Computed values

We ran AM05 on PbPtSi (F-43m) and found that its DOS within ~0.2 eV of EF is 0.412 states/eV per atom and its average vF is 8.182 10⁵ m/s.

We ran DFT (LDA) on AgAlCuPt (Pmmm) (biaxially strained by -1% in the (001) plane) and found that its DOS within ~0.2 eV of EF is 0.358 states/eV per atom, its average vF is 7.202 10⁵ m/s, its strain energy is 2.256 meV/atom and its avg. in-plane stress (+ = tension) is -2.646 GPa.

We ran DFT-PBE on CoPdRuSi6 (I4mm) (biaxially strained by +3.6% in the (110) plane, cell otherwise fixed) and found that its DOS within ~0.2 eV of EF is 0.439 states/eV per atom, its strain energy is 35.23 meV/atom and its avg. in-plane stress (+ = tension) is 9.872 GPa.

When Cs2PtAuF6 (Fm-3m) is calculated with DFT-PBEsol, the DOS within ~0.2 eV of EF is 0.176 states/eV per atom.